Simulation summary

Calculations on the Fe + As system (two neutral atoms in free space) (lowest electronic state found, the interaction energy over the bare nuclei's repulsion) with scalar-relativistic r2SCAN (remark: not checked against measurements) yield a screening function (0.25 Å apart) of 0.182, a screening function (0.3 Å apart) of 0.142, a screening function (0.35 Å apart) of 0.114, a screening function (0.4 Å apart) of 0.0876, a screening function (0.45 Å apart) of 0.0684 and a screening function (0.5 Å apart) of 0.0545.
Calculations on the H + Pb system (two neutral atoms in free space) (lowest electronic state found, the interaction energy over the bare nuclei's repulsion) with scalar-relativistic r2SCAN (remark: not checked against measurements) yield a screening function (0.3 Å apart) of 0.142, a screening function (0.35 Å apart) of 0.115 and a screening function (0.4 Å apart) of 0.0932.
With scalar-relativistic r2SCAN, we obtain for the K + Mo system (two neutral atoms in free space) (lowest electronic state found, the interaction energy over the bare nuclei's repulsion) (remark: not checked against measurements) a screening function (1.2 Å apart) of 0.00572, a screening function (1.3 Å apart) of 0.00420, a screening function (1.4 Å apart) of 0.00310, a screening function (1.5 Å apart) of 0.00228, a screening function (1.6 Å apart) of 0.00167 and a screening function (1.8 Å apart) of 0.000947.
Calculations on the V + Br system (two neutral atoms in free space) (lowest electronic state found, the interaction energy over the bare nuclei's repulsion) with scalar-relativistic r2SCAN (remark: not checked against measurements) yield a screening function (0.25 Å apart) of 0.185, a screening function (0.3 Å apart) of 0.145, a screening function (0.35 Å apart) of 0.117, a screening function (0.4 Å apart) of 0.0920, a screening function (0.45 Å apart) of 0.0723 and a screening function (0.5 Å apart) of 0.0579.
With scalar-relativistic r2SCAN, we obtain for an isolated pair of neutral Rb and Ba atoms (lowest electronic state found, the interaction energy over the bare nuclei's repulsion) (remark: not checked against measurements) a screening function (1.4 Å apart) of 0.00321, a screening function (1.5 Å apart) of 0.00249, a screening function (1.6 Å apart) of 0.00194, a screening function (1.8 Å apart) of 0.00117, a screening function (2 Å apart) of 0.000718 and a screening function (2.2 Å apart) of 0.000438.
With scalar-relativistic r2SCAN, we obtain for a neutral Sb atom interacting with a second neutral Sb atom in vacuum (lowest electronic state found, the interaction energy over the bare nuclei's repulsion) (remark: not checked against measurements) a screening function (2.4 Å apart) of -0.000172.
Calculations on an isolated pair of neutral Fe and W atoms (lowest electronic state found, the interaction energy over the bare nuclei's repulsion) with scalar-relativistic r2SCAN (remark: not checked against measurements) yield a screening function (0.7 Å apart) of 0.0173, a screening function (0.8 Å apart) of 0.0109 and a screening function (0.9 Å apart) of 0.00697.
With scalar-relativistic r2SCAN, we obtain for the Mg + Ni system (two neutral atoms in free space) (lowest electronic state found, the interaction energy over the bare nuclei's repulsion) (remark: not checked against measurements) a screening function (1.6 Å apart) of 0.000994, a screening function (1.8 Å apart) of 0.000327, a screening function (2 Å apart) of -0.000172 and a screening function (2.2 Å apart) of -0.000435.
Calculations on the S + W system (two neutral atoms in free space) (lowest electronic state found, the interaction energy over the bare nuclei's repulsion) with scalar-relativistic r2SCAN (remark: not checked against measurements) yield a screening function (0.6 Å apart) of 0.0314, a screening function (0.7 Å apart) of 0.0216 and a screening function (0.8 Å apart) of 0.0152.
Calculations on an isolated pair of neutral Ni and Tc atoms (lowest electronic state found, the interaction energy over the bare nuclei's repulsion) with scalar-relativistic r2SCAN (remark: not checked against measurements) yield a screening function (0.7 Å apart) of 0.0220 and a screening function (0.8 Å apart) of 0.0142.
Calculations on the He + Cl system (two neutral atoms in free space) (lowest electronic state found, the interaction energy over the bare nuclei's repulsion) with scalar-relativistic r2SCAN (remark: not checked against measurements) yield a screening function (2 Å apart) of 0.00139, a screening function (2.2 Å apart) of 0.000693, a screening function (2.4 Å apart) of 0.000329 and a screening function (2.6 Å apart) of 0.000148.
Calculations on the Rb + Nb system (two neutral atoms in free space) (lowest electronic state found, the interaction energy over the bare nuclei's repulsion) with scalar-relativistic r2SCAN (remark: not checked against measurements) yield a screening function (0.7 Å apart) of 0.0240, a screening function (0.8 Å apart) of 0.0173, a screening function (0.9 Å apart) of 0.0126, a screening function (1 Å apart) of 0.00921, a screening function (1.1 Å apart) of 0.00673 and a screening function (1.2 Å apart) of 0.00491.
Calculations on the Na + Xe system (two neutral atoms in free space) (lowest electronic state found, the interaction energy over the bare nuclei's repulsion) with scalar-relativistic r2SCAN (remark: not checked against measurements) yield a screening function (1.2 Å apart) of 0.00717, a screening function (1.3 Å apart) of 0.00561, a screening function (1.4 Å apart) of 0.00444, a screening function (1.5 Å apart) of 0.00352, a screening function (1.6 Å apart) of 0.00277 and a screening function (1.8 Å apart) of 0.00167.
With scalar-relativistic r2SCAN, we obtain for the Cu + Zr system (two neutral atoms in free space) (lowest electronic state found, the interaction energy over the bare nuclei's repulsion) (remark: not checked against measurements) a screening function (0.6 Å apart) of 0.0367, a screening function (0.7 Å apart) of 0.0231 and a screening function (0.8 Å apart) of 0.0150.
Calculations on the Fe + Se system (two neutral atoms in free space) (lowest electronic state found, the interaction energy over the bare nuclei's repulsion) with scalar-relativistic r2SCAN (remark: not checked against measurements) yield a screening function (1.2 Å apart) of 0.00362, a screening function (1.3 Å apart) of 0.00236, a screening function (1.4 Å apart) of 0.00145, a screening function (1.5 Å apart) of 0.000787, a screening function (1.6 Å apart) of 0.000307 and a screening function (1.8 Å apart) of -0.000268.
Calculations on the Be + Ba system (two neutral atoms in free space) (lowest electronic state found, the interaction energy over the bare nuclei's repulsion) with scalar-relativistic r2SCAN (remark: not checked against measurements) yield a screening function (0.125 Å apart) of 0.393, a screening function (0.15 Å apart) of 0.345, a screening function (0.2 Å apart) of 0.269, a screening function (0.25 Å apart) of 0.210, a screening function (0.3 Å apart) of 0.167 and a screening function (0.35 Å apart) of 0.135.